Computed values

Compound; Space group; System; Functional; Remark; Result
clean aluminum (111) surface; -; ordered monolayer of the thiol C12H10S (R-SH → RS* + ½ H2, R = biphenyl-4-yl), grafting density 4.84 molecules/nm², 2 per simulation cell; optB88-vdW on rev-vdW-DF2 geometries; "not checked against measurements; noisy by about 0.05 eV"; substrate work function before coating 4.21 eV
Ce-doped polar orthorhombic Hf₀.₅Zr₀.₅O₂ (Pca2₁) with Ce on 12.5% of cation sites; -; on a (001) polar-phase template at 0% epitaxial strain, in its own energetically favored orientation, one Hf₁₄Zr₁₄Ce₄O₆₄ quasirandom configuration; r2SCAN; not checked against measurements; relative energy with respect to the ferroelectric Pca2_1 film 0.0 meV per formula unit
(V_O + 2H) defect near the interface of SiO₂ on the polar surfaces of GaN; -; Ga-face (0001) GaN/a-SiO₂ interface 1, 2.5 Å into the SiO₂; HSE06; "one site in one model; the defect moves or rebonds away from this site; not checked against measurements"; "binding energy of 2 H relative to free atoms (positive = bound), in charge state +2 before and after 5.71 eV; binding energy vs. 2 free H atoms (bound if > 0), Fermi energy at the centre of the GaN gap 5.71 eV"
MoC; P-6m2; Ca on Mo's site; RPBE on r2SCAN geometries; not checked against measurements; heat of solution of calcium (references: bulk Ca and bulk Mo) 5.20 eV
reaction Sc(cyclo[CCHCHCHCH])(Me-amd)(Cp)* → Sc(Me-amd)(Cp)* + cyclo[CCHCHCHCH]* on Sc/Si-terminated ScSi(010) (axes c < a < b); -; Me-amd: N,N'-dimethylacetamidinate; harmonic transition-state theory on rev-vdW-DF2; "this method missed its lab check on barriers; the saddle is mainly another motion than the bond's breaking"; 300 °C reverse rate constant per site at unit coverages, log10(k/s⁻¹) 9.2
cubic HfC; Fm-3m; Mn diffusing by the vacancy mechanism, Hf sublattice, paired with V_Hf, rich limits at the elemental references or the onset of spontaneous vacancy formation, other compounds not considered; RPBE on r2SCAN geometries; "the same calculation in r2SCAN missed its lab check; a lower path may be missing; diffusion in real samples may be far faster"; "diffusion activation energy at the equilibrium vacancy concentration under Hf-rich conditions 10.85 eV; diffusion activation energy at the equilibrium vacancy concentration under C-rich conditions 9.73 eV"
freestanding Hf₀.₅Zr₀.₅O₂ membrane with (001) faces and 6 cation layers, derived from the antipolar orthorhombic Pbca polymorph; -; indices based on a 10.0 × 5.2 × 5.1 Å unit cell, layered Hf/Zr ordering, 2 adsorbed HF per face, 53 Å² surface cell; r2SCAN+rVV10; "not checked against measurements; sensitive to the arrangement of H; the k-mesh can miss a band edge"; "mean ionization potential (IP) of the top and bottom surfaces 7.31 eV; E_ea averaged over the two sides 2.65 eV; computed band gap (counting any surface states) 4.66 eV"
H-terminated Ge(110) (one H per surface Ge atom); -; "etch step (*Ge)(*GeH)GeF2 + HF(g) → (*GeH)GeF3 + *GeH (HF breaking the Ge-Ge back bond; once the site has reacted with 1 HF), cell area 1.36 nm²"; transition-state theory on rev-vdW-DF2//r2SCAN+rVV10; "r2SCAN+rVV10 missed its lab check on barriers; a higher saddle may lie on the way"; "decadic logarithm of the barrier-crossing frequency per vacant site in s⁻¹ from the gas at 1 Torr and 25 °C -14.3; decadic logarithm of the barrier-crossing frequency per vacant site in s⁻¹ from the gas at 1 Torr and 250 °C -6.9; decadic logarithm of the barrier-crossing frequency per vacant site in s⁻¹ from the gas at 1 Torr and 600 °C -3.0; log10 of the forward rate constant (s⁻¹) at 25 °C, starting from the adsorbed reactant -10.5; log10 of the forward rate constant (s⁻¹) at 250 °C, starting from the adsorbed reactant -0.9; log10 of the forward rate constant (s⁻¹) at 600 °C, starting from the adsorbed reactant 4.2"
reaction AlH3(N(CH3)3)* → AlH2(N(CH3)3)* + H* on Al-terminated Al3Ti(110) precovered with 17.9 Ti per nm²; -; supercell area of 1.4 nm²; rev-vdW-DF2; "the surface itself rearranges; the program warned about an electronic state"; "Al-H bond length in the transition state (breaking bond) 2.67 Å; imaginary frequency of the transition state (magnitude, rigid slab) 35 1/cm; q_Bader(ads) at the TS -1.55 e; ZPE difference between transition state and initial state -0.04 eV"
cyclo[CCCH₂CH₂CCHCH₂CH]* → cyclo[CCCH₂CH₂CCCH₂CH]* + H* on Ir(100); -; -; r2SCAN+rVV10//rev-vdW-DF2; not checked against measurements; energy of reaction with all species adsorbed separately -0.67 eV
Cr at the Mo/TiN coincidence phase boundary, (110) plane of Mo against the Ti-terminated (111) plane of TiN; -; 0.98 nm² of interface per solute atom, surface cell ratio 14:13, relative rotation 0.8°, residual TiN strain 0.2% / -2.7%; PBEsol; "the same calculation in r2SCAN missed its lab check; an idealized interface, with no sites tried inside the TiN"; Δ(2γ_int) per solute atom in the Rice-Wang model, solute on the TiN fracture surface (negative = embrittling) 1.04 eV
2H-WS2 (P63/mmc) with Cl on 1.56% of the S sites (5.7×10²⁰ cm⁻³); -; bulk layered crystal, periodic array of neutral dopants, at the undoped r2SCAN+rVV10 lattice, site symmetry m, no spin-orbit coupling; r2SCAN on r2SCAN+rVV10 geometries; "not checked against measurements; another form is close in energy, and other methods may prefer it"; "Cl contribution to the conduction band minimum 1.5 %; CB edge exchange splitting (minority spin minus majority spin) -0.013 eV"
In-Ga-O in the amorphous phase (In:Ga at. ratio 1:2); -; "O atom (bonded to 3 Ga; 2.28 Å from the defect) at an O vacancy holding two H (charge 0; as two H on metals; the missing O was bonded to 3 Ga; nearest metals Ga at 1.9 Å, Ga at 2.3 Å, Ga at 2.7 Å, Ga at 3.0 Å and Ga at 3.3 Å)"; HSE06 on r2SCAN geometries; "such values missed their lab check; a learned potential made the glass; includes a lasting rearrangement of the glass"; ¹⁷O quadrupole coupling constant (C_Q) 5.73 MHz
cubic Al₃InAs₄; P-43m; substitutional Rh on the Al site, ordered alloy; r2SCAN; the spin is unsure; "N_unpaired (q = +2) 0.0; N_unpaired (q = +1) 1; N_unpaired (q = -2) 2; Rh local moment for q = -2 (PAW sphere) 1.07 Bohr magnetons"
Ga-Zn-O in the amorphous phase (Ga:Zn at. ratio 1:1); -; "metal with a share of the trapped electrons at an O vacancy holding one H (charge -1; with two electrons trapped on metals)"; HSE06 ΔSCF on r2SCAN geometries; "not checked against measurements; a learned potential made the glass; without the cell's charged background, about 0.2 eV higher per unit of positive charge; some sites include a lasting rearrangement of the glass"; "ΔE_B(Ga 2p) relative to the Ga average in the defect-free film (mean of 29 sites where the atom is Ga) -0.56 eV; min. ΔBE(Ga 2p) (29 Ga sites, vs. mean Ga BE of the defect-free film) -1.20 eV; Ga 2p core-level shift (CLS) from the mean Ga 2p BE of the defect-free film, maximum across the 29 sites that are Ga 0.03 eV; mean Ga 2p binding-energy shift of the 6 sites coordinated by 2 O and 1 H, referenced to the mean for Ga in the defect-free film -0.36 eV; Ga 2p ⟨ΔE_b⟩ over the 21 sites with bonds to 3 O (zero at the mean Ga binding energy of the film without defects) -0.62 eV"
subsurface interstitial C under the ferromagnetic Co(0001) surface; -; 2.1 C atoms/nm², most stable site 2.15 to 4.3 Å deep; BEEF-vdW on rescaled rev-vdW-DF2 geometries; the same calculation in rev-vdW-DF2 missed its lab check on pure metals; "reaction energy for CH₄(g) → C(absorbed) + 2 H₂(g) (negative if exothermic) 2.22 eV; energy relative to adsorbed C 0.08 eV"
the gas-phase silylation TaCp(CO)4 + SiH4 → Ta(SiH3)(CO)4 + CpH; -; -; ωB97X-D3(BJ); an atom bridges the metal and another atom in the product; "newly formed Ta–Si bond distance in product 1 2.41 Å; Ta–Si Mayer bond order in the first product (new bond) 1.00; Hirshfeld partial charge on the Ta atom of the first product 0.18 e"
fluorinated (001)-oriented m-HfO₂ slab with 7.6 bridge-bonded F atoms per nm²; -; Zr atom (bonded to 4 Cl, and to O and F of the surface) of intact adsorbed ZrCl4, adsorbed at a surface density of 0.95 × 10¹⁴ per cm²; PBEsol ΔSCF on r2SCAN+rVV10 geometries; "its lab check passed, but had no case like this; one of several forms of this termination; the surface is metastable, as it has a lower form; its calibration, in a metal, may not carry over; less sure for a transition metal in a compound"; E_B(Zr 3d5/2) (adsorbate-free surface E_vac = 0, calibrated to one experimental line) 187.79 eV
interstitial hydrogen near the interfaces of a HfO₂/SiO₂ bilayer dielectric on Si(110); -; 1.2 Å into the Si from interface 1, the upper (110) face of Si against SiO2, bonded to 1 O at charge +1, bonded to 1 Si at charge -1; TASK; "one site in one model; a metastable level in HSE06; its depth differs with its charge; the same calculation in HSE06 missed its lab check"; "(+1/0) charge transition level above the Si VBM 0.60 eV; (0/-1) charge transition level above the Si VBM 0.46 eV"
TaN; P-6m2; Ar trapped at a vacancy of Ta, Ar next to 6 N and 8 Ta; r2SCAN; -; "Bader charge on Ar -0.14 e; Bader atomic volume of argon 13.7 Å^3"
Rh(CH₂CHCH₂)(CO)₂ on O-precovered Rh(111) (7.9 O/nm²); -; supercell area of 1.01 nm²; rev-vdW-DF2; "the layer rearranges into a higher form than its reference, and a lower one may exist; the search may have missed a lower arrangement of the layer"; "shortest adsorbate-surface Rh-Rh bond length 2.59 Å; shortest C–Rh bond length between adsorbate and surface 1.99 Å; longest rhodium-carbon bond length in the adsorbate 2.20 Å; C–C bond distance in the adsorbate 1.41 Å; d(C–O) in the adsorbate 1.17 Å"
gaseous Fe(cod); -; name: (1,5-cyclooctadiene)iron; binary-encounter-Bethe (BEB) theory on Hartree-Fock orbitals with an ωB97M-V threshold; "not checked against measurements; spin-contaminated"; "total cross section for ionization by electron impact at 50 eV 22.3 Å²; total cross section for ionization by electron impact at 70 eV 23.6 Å²; total cross section for ionization by electron impact at 100 eV 23.1 Å²; total cross section for ionization by electron impact at 200 eV 18.7 Å²; total cross section for ionization by electron impact at 500 eV 11.2 Å²; total cross section for ionization by electron impact at 1000 eV 6.86 Å²"
HfO2 on Si(001); -; "O vacancy (charge 0; 6.6 Å into the amorphous HfO2 from the interface; nearest its centre are Hf at 1.6 Å, Hf at 2.0 Å and Hf at 2.4 Å) in a stack"; PBEsol on HSE06 geometries; "atoms' shifts narrowly missed their lab check; one small model of the interface"; mean defect-induced chemical shift of the oxygen 1s binding energy (initial state, 2 atoms at 3.7 Å from the defect centre) 0.06 eV
interstitial-type O defect near the boundary of non-crystalline ZrO₂ on non-crystalline Al₂O₃; -; 0.9 Å from interface 1 in a-Al₂O₃, coordinated by 2 Al and 1 Zr in the +2 charge state and by 3 Al in the -2 charge state; TASK; "one site in one model; the defect moves or rebonds away from this site; not converged with the cell's size; the same calculation in HSE06 missed its lab check"; U_eff (q = +1) -0.40 eV
In-Zn-O in the amorphous phase (In:Zn at. ratio 1:2); -; "O atom (bonded to 4 Zn; to 1 In and 3 Zn without the defect; 3.32 Å from the defect) at an O vacancy with one H 3.9 Å away (charge -1; as H on metal; the missing O was bonded to 1 In and 3 Zn; the metals nearest to the vacant site are In at 1.7 Å, Zn at 1.8 Å, In at 2.4 Å, In at 2.5 Å and Zn at 3.2 Å)"; LAK on r2SCAN geometries; "such values missed their lab check; a learned potential made the glass; it may ionize in a larger cell; metals trap two of the electrons, and in HSE06 such forms are almost never as stable as charge +1; includes a lasting rearrangement of the glass"; ¹⁷O quadrupole coupling constant (C_Q) -1.21 MHz
gas-phase ligand exchange via proton transfer RuF₅ + (CH₃)₂NNH₂ → Ru(CH₃N(CH₃)NH)F₄ + HF; -; -; PW6B95-D3(BJ)//ωB97X-D3(BJ); "the same calculation in ωB97M-V missed its lab check on transition metals' reaction enthalpies; spin-contaminated; a ground state's spin is unsure"; heat of reaction ΔH at 298 K -208.7 kJ mol⁻¹
monoclinic ZrO₂; -; substitutional Cl on the O site complexed with substitutional F on the O site, charge +1, spin 1/2, on the O site with 3 Zr at a mean 2.09 Å and the O site with 3 Zr at a mean 2.09 Å, about C1 symmetry, nucleus: Cl with 3 Zr at 2.45 to 2.64 Å, 1 F at 2.61 Å and 3 O at 2.69 to 2.79 Å, part of the defect, 2.45 Å from the atom with the most spin; r2SCAN on HSE06 geometries; "the isotropic part lacks core polarization; in a test radical the isotropic part was over 25% off the all-electron value"; "Fermi contact term for ³⁵Cl -1.35 MHz; A_aniso(³⁵Cl) (A∥ = A_iso + 2A_aniso) 0.88 MHz"
InGaZnO₄ in a low-density amorphous state at 5.24 g/cm³; -; O atom (neighbours Ga at 1.84 Å (which has 4 O), Ga at 1.84 Å (4 O), Zn at 2.02 Å (4 O)), melt-quench model no. 7, without defects, 1 eV smearing, energy calibration from the experimental ZnO peak position; r2SCAN with a full core hole; "such values missed their lab check; a learned potential made the glass"; "O K-edge absorption onset at a cross section of 0.25 Mb 532.59 eV; O K-edge absorption centroid position in the 528–548 eV window 538.45 eV; photon energy of the 1st of 2 absorption maxima at the oxygen K edge 535.3 eV; O K-edge absorption peak energy (2nd of 2 peaks) 546.6 eV"
product complex of the gas-phase ligand exchange Ti(N(CH3)2)2Cl2 + AlCl3 → Ti(N(CH3)2)Cl3 + Al(N(CH3)2)Cl2; -; S = 0; PBE0-D3(BJ)//ωB97X-D3(BJ); not checked against measurements; enthalpy relative to the separated reactants at 298 K -152.3 kJ mol⁻¹
reaction CuI* + H* → Cu* + HI* on Al-terminated θ-CuAl2(001) precovered with 19.2 H per nm²; -; supercell area of 1.46 nm²; harmonic transition-state theory on RPBE//rev-vdW-DF2; "the layer rearranges into a higher form than its reference, and a lower one may exist; the path's real top is probably higher; only an estimate, as no saddle converged"; "common logarithm of the rate constant of the forward reaction in s⁻¹ per site, at 200 °C and unit coverages -5.6; common logarithm of the rate constant of the forward reaction in s⁻¹ per site, at 300 °C and unit coverages -2.5; common logarithm of the rate constant of the forward reaction in s⁻¹ per site, at 400 °C and unit coverages -0.3"
amorphous indium gallium zinc oxide with an atomic ratio of In:Ga:Zn = 1:1:2; -; O atom (neighbours Ga at 1.96 Å (which has 5 O), Zn at 2.00 Å (4 O), In at 2.06 Å (4 O)), melt-quench model no. 8, without defects, 1 eV smearing, energy calibration from the experimental ZnO peak position; LAK with a full core hole on r2SCAN geometries; "not checked against measurements; a learned potential made the glass"; "oxygen K-edge photoabsorption cross section at peak 1 of 3 0.81 Mb; cross section at the 2nd of 3 maxima in the O K-edge NEXAFS 0.86 Mb; σ_peak (O K-edge XAS, peak 3 of 3) 0.44 Mb"
wurtzite ZnO with Na on 16.7% of the cation sites and Y on 16.7% of the cation sites; -; stress-free, one quasi-random Zn32Na8Y8O48 cell; HSE06; the same calculation in r2SCAN+rVV10 missed its lab check; "high-frequency relative permittivity ε_∞ perpendicular to c 3.49; high-frequency dielectric constant parallel to the c axis 3.52"